- gallium niobate (GaNbO4) (C2/m), +4.5% biaxial strain in the (010) plane, other dimensions held: PBEsol (remark: without LO-TO splitting) highest optical phonon frequency at Γ 818 1/cm
- β-CuPd, at 16 GPa: MS-B86bl electronic density of states near the Fermi level (within about 0.2 eV) 0.956 states/eV per atom, average Fermi velocity 3.315 10⁵ m/s